Simulation summary

S₃SeZr₂ [P3m1] was studied in PET-OMat-S+D3(BJ) (machine-learned potential), where its polycrystalline shear modulus in the Voigt-Reuss-Hill approximation equals 27.45 GPa, its modulus of elasticity (Hill average) equals 67.09 GPa, its elastic constant C11 equals 125.4 GPa, its elastic constant C12 equals 29.30 GPa, its elastic constant C13 equals 10.70 GPa and its elastic constant C33 equals 50.65 GPa.
Within GW (G0W0@PBE), vacancy-ordered double perovskite Cs2TeCl6 [Fm-3m] is found to have a computed direct gap Eg,dir of 4.464 eV.